Gd2O2Se (gadolinium oxyselenide) (space group P-3m1); r2SCAN meta-GGA; shear modulus: 63 GPa; Young's modulus: 159 GPa
Mg3In2Se6 (space group P-3m1); r2SCAN meta-GGA; shear modulus: 16 GPa; Young's modulus: 41 GPa
ordered W0.75Mo0.25 (space group Fm-3m); r2SCAN meta-GGA; shear modulus: 153 GPa; Young's modulus: 395 GPa
spinel AlV2O4 (space group Fd-3m); r2SCAN meta-GGA; shear modulus: 92 GPa; Young's modulus: 241 GPa
MgAgIn14 (space group P4/mmm); r2SCAN meta-GGA; shear modulus: 7 GPa; Young's modulus: 21 GPa
ordered BaHf0.5Ti0.5O3 (space group P4mm); r2SCAN meta-GGA; shear modulus: 101 GPa; Young's modulus: 249 GPa
SrPb2(BO3)2 (space group P-3); r2SCAN+rVV10; shear modulus: 17 GPa; Young's modulus: 43 GPa
Sr2Ni3Si2 (space group Pmma); r2SCAN meta-GGA; shear modulus: 38 GPa; Young's modulus: 98 GPa
half-Heusler ScNiBi (space group F-43m); r2SCAN+rVV10; shear modulus: 63 GPa; Young's modulus: 157 GPa
Mg5ZnO6 (space group C2/m); r2SCAN meta-GGA; shear modulus: 122 GPa; Young's modulus: 295 GPa
Ag2MgGeO4 (space group I-4); r2SCAN meta-GGA; shear modulus: 12 GPa; Young's modulus: 35 GPa
ordered Hf0.75Ti0.25C (space group Pm-3m); r2SCAN meta-GGA; shear modulus: 191 GPa; Young's modulus: 456 GPa